Crystal, Space group, System, Method, Result
MnV2Se3, "P63/mmc, No. 194", element: V, r2SCAN+U+V (U and V by linear response), r2SCAN+U+V band gap 3.03 eV
Cs6Pb5InBr18, "P1, No. 1", -, r2SCAN+rVV10, theoretical density 4.82 g/cm³; E_hull (compound itself excluded from the hull) 32 meV atom⁻¹; cohesive energy of the solid 3.10 eV per atom
La3BiO3, "P42/mnm, No. 136", -, HSE, calculated minimum vertical gap between the valence and conduction bands 1.01 eV
AuGa8Br8Cl7, P1, -, rev-vdW-DF2, formation enthalpy -0.8 eV per atom
LiRe2Al5, P4/mmm, -, r²SCAN, theoretical density 7.35 g/cm³; E_hull (compound itself excluded from the hull) 149 meV atom⁻¹; cohesive energy of the solid 4.51 eV per atom; density of states at the Fermi energy 0.34 per eV per atom
Ca12NiCu11As12, "P-62m, No. 189", -, HSE, calculated band-gap energy 0.0 eV
NaMg2GaTe4, "I-4, No. 82", -, r2SCAN+rVV10, calculated band-gap energy 1.9 eV
Sm4IrTl(111), "F-43m, No. 216", -, r²SCAN, surface energy γ 1.0 J/m^2
ZnIn3As3Se, "R3m, No. 160", -, r2SCAN+rVV10, incompressibility 60 GPa
NaPaF6, "P42/m, No. 84", -, r2SCAN+rVV10, volume per atom 14 Å³ per atom
ordered ZnTe0.5S0.5, "R3m, No. 160", -, r²SCAN, total magnetic moment per atom 0.0 μB per atom
CaMnSi, "P4/nmm, No. 129", -, r2SCAN+rVV10, total magnetic moment per atom 0.0 μB per atom